Calculated properties

Ca1 Ga2 In2 (space group I4/mmm), (100) face, 6.8 Å thick film
functional: r2SCAN
workfunction: 4.20 eV

Cr1 Pt5, (010)-oriented film, t ≈ 12 Å, outermost Pt atoms replaced with Au
functional: mBEEF
workfunction: 5.10 eV

Al1 Cu4 Ti2 W1 (space group P21/m), (010) face, 8.3 Å thick film
functional: HSE06
workfunction: 3.76 eV

Pd2AgSb, (110) film, about 9 Å thick (on the ordered crystal's own axes), with Li for the outermost Ag
functional: BLYP
workfunction: 3.69 eV

Nb1 W2 (space group P-3m1), (0001) face, 11.0 Å thick film
functional: PBEsol
workfunction: 3.54 eV

Sc5 Si1 Te4 (space group I4/m), (100) face, 9.1 Å thick film
functional: HSE12s
workfunction: 3.15 eV

LaScGa2 (space group Fm-3m), (110) surface, 12.5 Å film
functional: HSE06
workfunction: 3.55 eV

TiBiSe2 (space group P-6m2), (11-20) surface, 5.2 Å film
functional: r2SCAN
workfunction: 4.45 eV

MgPdGa (space group I4mm), (100) surface, 6.5 Å film
functional: rMS-RPBEl
workfunction: 3.62 eV

In1 Mg1 Pt1 (space group F-43m), (110) face, 6.7 Å thick film
functional: r2SCAN+SOC
workfunction: 3.95 eV

Ni3 Pt1 (space group R-3m), (10-10) face, 4.5 Å thick film
functional: LDA
workfunction: 5.24 eV

Br1 Co1 Te1 (space group Pmmn), atomically thin sheet, 1-layer
functional: HSE06
workfunction: 6.51 eV